Calculated properties

Formula & Symmetry & System & Functional & Cd magnetic moment [Bohr magnetons] & Defect relaxation volume [Å³] & Shortest Cd-Al interatomic distance [Å] \\
\hline
Al & Fm-3m & Cd on Al's site & r2SCAN meta-GGA & 0 & 6.9 & 2.88 \\